At the r2SCAN+U level, AcAl2CrO6 (C2/c) shows a nearest-neighbour bond length d(Al–O) of 1.75 angstrom, a nearest-neighbour bond length d(Cr–O) of 2.01 angstrom and a nearest-neighbour bond length d(Ac–O) of 2.56 angstrom.
At the r2SCAN level, hexagonal SnTa₃S₈ (P6₃mc) shows a nearest-neighbour bond length d(Ta–S) of 2.40 angstrom and a nearest-neighbour bond length d(Sn–S) of 2.64 angstrom.
At the r2SCAN level, CaYCu2Si2 (P-3m1) shows a nearest-neighbour bond length d(Cu–Si) of 2.34 angstrom, a nearest-neighbour bond length d(Y–Si) of 3.05 angstrom and a nearest-neighbour bond length d(Ca–Cu) of 3.15 angstrom.
At the r2SCAN+U level, orthorhombic CaNiSbO(PO₄)₂ (Pnma) shows a nearest-neighbour bond length d(P–O) of 1.52 angstrom, a nearest-neighbour bond length d(Sb–O) of 1.91 angstrom, a nearest-neighbour bond length d(Ni–O) of 2.06 angstrom and a nearest-neighbour bond length d(Ca–O) of 2.33 angstrom.